Simulation summary

Q: What does PET-OMat-S (machine-learned potential) give for a HfSi₂Ti(010) slab in P2₁/m (film thickness 7.4 Å)?
A: The surface energy per unit area is 1.84 J m⁻².

Q: What does GGA-PBEsol give for a (110) film of AlGaScTa (~7 Å thick, indexed on the ordered crystal's axes, outermost Al replaced by Zn)?
A: The work function φ is 4.05 eV.

Q: What does GGA-PBE give for a fluorite-type AuIn₂(110) slab (film thickness 11.8 Å)?
A: The average nearest-neighbor distance ⟨dNN⟩ is 2.876 Å, the film thickness measured between the outermost atomic centers is 9.811 Å and the closest atom–atom distance is 2.831 Å.

Q: What does LDA give for a gallium-for-germanium substitution (GaGe) (next to 3 S) in Ge₂SSe in Pmn2₁ (1/16 substitution) (remark: doubtful: it includes the strain energy of another functional's geometry)?
A: The substitution energy is 0.13 eV.

Task: estimate the r²SCAN result for a ClMg₂P(11-20) slab in P-6m2 (film thickness 13.4 Å).
Answer: E_vac − E_CBM 3.10 eV

Task: estimate the MS2 result for a sheet of GST124 (remark: doubtful).
Answer: E_vac − E_CBM 4.28 eV

Task: estimate the vdW-DF result for the (010) surface of Ta2WCN2 in Amm2 (5.8 Å film).
Answer: work function φ 4.10 eV

Q: What does PET-OMAD-S (machine-learned potential) give for AgLiS in P4₂/mmc?
A: The volume per atom is 17.3 Å³ per atom.

Task: estimate the rVV10 result for Al₅As₃GaI₃ in Cm.
Answer: volumetric mass density 3.839 g/cm3, average nearest-neighbor distance ⟨dNN⟩ 2.573 Å, unit cell dimension a 16.41 Å, b lattice parameter 4.060 Å, unit-cell edge length c 10.91 Å and β (conventional cell) 105.4 °

Task: estimate the GGA-PBE result for a titanium(111) slab in Fm-3m (film thickness 9.5 Å).
Answer: electronic DOS in a window of about ±0.2 eV centered on the Fermi energy 2.012 states/eV per atom

Task: estimate the HSE06@PBE result for a sheet of 1T-tin(IV) selenide in P-3m1 (number of layers: 3).
Answer: E_vac − E_CBM 5.10 eV
Experimentally, SnSe2 (P-3m1) has an electron affinity of 5.18 eV (n-type).

Q: What does PBE+D4 give for an orthorhombic indium monosulfide(001) slab (film thickness 5.9 Å) (remark: doubtful: it includes the strain energy of another functional's geometry)?
A: The surface energy per unit area is 0.79 J m⁻².

Task: estimate the r2SCAN+rVV10 result for a sheet of Pt₂SSe₃ in P2/m (number of layers: 2).
Answer: work function φ 4.78 eV

Task: estimate the bond-order (force field) result for a zinc-blende cadmium selenide(110) slab in F-43m (film thickness 6.4 Å).
Answer: surface energy per unit area 0.75 J m⁻²

Q: What does PBE+D3(BJ) give for the (010) surface of Ga3P2As in Cm (17.5 Å film) (remark: doubtful: it includes the strain energy of another functional's geometry)?
A: The surface energy per unit area is 0.92 J m⁻².

Q: What does LDA give for a neutral germanium vacancy defect (VGe) (site 7 of 9) in Ge₉Si in Cm (Si-rich environment, 30 atoms per supercell) (remark: doubtful)?
A: The E_form is 2.09 eV.

Q: What does GGA-PBE give for the (101) surface of HfWO4 in P4/mmm (11.6 Å film)?
A: The surface energy per unit area is 0.86 J m⁻².

Q: What does BLYP give for an antifluorite potassium chloroplatinate(110) slab (film thickness 3.4 Å)?
A: The E_vac − E_CBM is 4.07 eV.

Q: What does PET-OMat-S (machine-learned potential) give for In12P6As3Bi2Sb in P1?
A: The formation enthalpy is -0.13 eV/atom.

Q: What does HSE06 give for Al₂SSe in P6₃mc?
A: The calculated bandgap energy is 1.95 eV.

Q: What does LDA give for a HgSbTe₂(11-20) slab in P-6m2 (film thickness 5.2 Å) (remark: doubtful)?
A: The surface energy per unit area is 0.26 J m⁻².

Task: estimate the r²SCAN result for an AsBiGaIn(11-20) slab in R3m (film thickness 6.6 Å) (remark: doubtful: it includes the strain energy of another functional's geometry).
Answer: surface energy per unit area 0.48 J m⁻²

Q: What does r²SCAN give for a LaPd₂Sb₂(100) slab in P4/nmm (film thickness 4.6 Å)?
A: The electronic DOS in a window of about ±0.2 eV centered on the Fermi energy is 0.515 states/eV per atom.

Task: estimate the GGA-PBE result for a D019 Co₃Mo(10-10) slab (film thickness 13.3 Å).
Answer: work function φ 4.60 eV